{"formula": "ZnNi₂AuN", "sg": "P4/mmm, #123", "case": "same cell size and shape as MgNi₂AuN", "xc": "PET-OMat-S (machine-learned potential)", "lowest zone-center optical phonon frequency (negative if imaginary) [cm⁻¹]": 55.25}
{"formula": "CdHg₂Te₂Se", "sg": "Cmc2₁, #36", "xc": "DFT (PBEsol)", "Voigt–Reuss–Hill shear modulus [GPa]": 13.68, "E_VRH [GPa]": 37.20, "highest zone-center phonon frequency of the computed cell [cm⁻¹]": 181.2, "Poisson's ratio from the Hill-averaged bulk and shear moduli": 0.360, "longitudinal sound speed in the polycrystalline material [km/s]": 2.936, "speed of sound (shear waves, polycrystal) [km/s]": 1.373}
{"formula": "Li₂SnGeSe₂S₂", "sg": "Fmm2, #42", "xc": "DFT (PBEsol)", "volume per atom [Å3/atom]": 21.0}
{"formula": "MgCoNi₂C", "sg": "P4/mmm, #123", "xc": "PET-OMat-S (machine-learned potential)", "elastic tensor component C44 [GPa]": 69.61, "Poisson's ratio from the Hill-averaged bulk and shear moduli": 0.311, "longitudinal sound speed in the polycrystalline material [km/s]": 6.661, "speed of sound (shear waves, polycrystal) [km/s]": 3.489, "Debye temperature (elastic) [K]": 523.6}